| Compound | Symmetry | Case | experimental value | Method | Remark | Computed band gap [eV] |
|---|---|---|---|---|---|---|
| RbAgCl2 | P-3m1, no. 164 | - | - | rSCAN | - | 3.01 |
| Ca2LaRuO6 | R-3, no. 148 | same cell size and shape as Sr2LaRuO6 | - | PBE | - | 0.54 |
| MgZnAsI | P3m1 | - | - | HSE06 | - | 1.36 |
| SrHfSb2Te2 | P4mm, no. 99 | - | - | WC | - | 0.00 |
| NbPtS2Se2 | P-6m2, no. 187 | - | - | LDA | - | 0.00 |
| KZrPBr2 | P-6m2, no. 187 | - | - | GW (G₀W₀@LDA) | - | 1.39 |
| WSeTe | P-6m2, no. 187 | -1.5% (0001) biaxial strain | - | r2SCANh | - | 1.18 |
| NiAs-type MnSe | P63/mmc, no. 194 | +1% (0001) biaxial strain | unstrained MnSe (NaCl type, Fm-3m): band gap = 2.5 eV | LDA | - | 0.00 |
| NbW3S7Se | P3m1, no. 156 | ε_[1-100] = +1%, uniaxial | - | optB86b-vdW | - | 0.00 |
| SiC | P63mc, no. 186 | +1% biaxial strain parallel to (0001), zero out-of-plane strain | unstrained SiC (α, P63mc): band gap = 3.03 eV | GFN1-xTB (tight binding) | - | 2.26 |
| ScZnInO4 | R3m, no. 160 | -1% (0001) biaxial strain | - | PBE | - | 1.74 |
| spinel CuCrTiS4 | Imma, no. 74 | +1% (100) biaxial strain | - | LDA | - | 0.00 |
| Ge2Sc2Te5 | P-3m1, no. 164 | - | - | HSE06 | - | 1.12 |
| Cd4ZnSeS4 | Cm, no. 8 | ε_[010] = +2.4%, uniaxial | - | PBE | - | 1.14 |
| L10 NiPd | - | applied [100]–[001] shear of +3.6% | - | r²SCAN | - | 0.00 |
| ordered Sn0.875Si0.125 | P-43m, no. 215 | - | - | WC | - | 0.00 |
| PbSi5Ge6 | P3m1, no. 156 | ε_[0001] = +3%, uniaxial | - | r²SCAN | - | 0.00 |
| 10H-ZnS | P63mc, no. 186 | P63mc before relaxation | ZnS (phase not stated): band gap = 3.67 eV | LDA | - | 2.17 |
| HfSn2GeO8 | Pm, no. 6 | - | - | r2SCAN+rVV10 | - | 2.36 |
| Pb2ZrTiO6 | Pmm2, no. 25 | - | - | r²SCAN | - | 2.71 |
| Al4O5 | Cmcm | - | - | HSE06 | - | 1.91 |
| Bi4P | I4/mmm, no. 139 | - | - | PBE+D3 | - | 0.00 |
| C7Si3 | R3m, no. 160 | - | - | PBEsol | - | 0.00 |
| monoclinic WO3 | P21/c, no. 14 | ε_[001] = +0.8%, uniaxial | unstrained WO3 (monoclinic, P21/c): band gap = 2.8 eV | HSE06@PBE | doubtful: the cells may differ in a second way, such as a distortion that only some of them made, so their differences needn't come from the stated change | 2.74 |